| crystal | space group | system | theory | migration barrier for O by vacancies in all three directions, by a learned potential [eV] |
|---|---|---|---|---|
| bismuth pyrotitanate | I-42d | ion: O, by: vacancy, directions: 3 | a learned potential (on structures that it relaxed and DFT didn't) | 2.12 |
| LaYAl2O6 | Pmn2_1 | ion: O, by: vacancy, directions: 3 | a learned potential (on structures that it relaxed and DFT didn't) | 0.74 |
| B3 zinc oxide | - | ion: O, by: vacancy, directions: 3 | a learned potential (on structures that it relaxed and DFT didn't) | 1.43 |
| BaLa2NiO5 | I4/mcm | ion: O, by: vacancy, directions: 3 | a learned potential (on structures that it relaxed and DFT didn't) | 0.94 |
| CuVO3 | R3c | ion: O, by: vacancy, directions: 3 | a learned potential (on structures that it relaxed and DFT didn't) | 0.33 |
| Tl2ZnO4 | Fd-3m | ion: O, by: vacancy, directions: 3 | a learned potential (on structures that it relaxed and DFT didn't) | 1.18 |